With DFT-r2SCAN, we obtain for the O_N defect in wurtzite GaN (P6₃mc) (charge +1, C3v symmetry, atom: the defect's O, with 4 Ga as neighbours) a largest eigenvalue of the on-site force-constant matrix (all other atoms held fixed) of 11.4 eV/Å², an intermediate principal value of the onsite force-constant tensor Φii (all other atoms clamped) of 11.4 eV/Å² and a minimum principal value of the onsite force-constant tensor Φii (all other atoms clamped) of 11.2 eV/Å².
Calculations on the gas-phase reaction AlHI2 → AlI2 + H with r²SCAN-D4//PBE0-D3(BJ) (remark: not checked against measurements) yield a bond dissociation enthalpy (BDE) at 298 K of 316.7 kJ mol⁻¹.